Computed values

According to r²SCAN+D3(BJ), a sheet of SnGeSb$_{4}$Te$_{8}$ (Pm) (1 layer thick) (remark: doubtful: it includes the strain energy of another functional's geometry) has a formation energy of -0.06 eV per atom. According to r2SCAN, Pb$_{2}$TeS (Pmmm) has a formation energy of -0.56 eV per atom. At the MACE-MPA-0 (machine-learned potential) level, Pb$_{2}$SeTe (Imma) shows a formation energy of -0.48 eV per atom. According to vdW-DF-cx, W$_{3}$S$_{2}$Te$_{2}$Se$_{2}$ (Imm2) (remark: doubtful: it includes the strain energy of another functional's geometry) has a formation energy of -0.50 eV per atom.